Calculated properties

PBE predicts that tetragonal CdZn4Se5 (cadmium zinc selenide) (#119) has an electron effective mass of 0.08 electron masses.
LDA predicts that LiF (Fm-3m) has an electron effective mass of 0.98 electron masses.
PBEsol predicts that MgZnO2 (P-3m1) (+1.2% uniaxial strain along [11-20]) has an electron effective mass of 0.30 electron masses.
GLLB-SC predicts that hexagonal InNbC2 (indium niobium carbide) (#186) (biaxial ε∥ = -1.5%, (0001) plane) has an electron effective mass of 0.44 electron masses.
mBJ gives rhombohedral In2GaAl2N5 (indium gallium aluminum nitride) (#160) an electron effective mass of 0.22 electron masses.
PBE gives GaAlBP3 (C2221) (+4.5% shear strain between [010] and [001]) an electron effective mass of 0.35 electron masses.
PBEsol gives trigonal InAlN2 (indium aluminum nitride) (#156) (biaxial ε∥ = +0.5%, (0001) plane) an electron effective mass of 0.15 electron masses.
rev-vdW-DF2 gives GeBi2Sb2I2 (R-3m) (-2.4% biaxial strain in the (0001) plane) (remark: doubtful: the gap is so narrow that the bands may be inverted) an electron effective mass of 0.09 electron masses.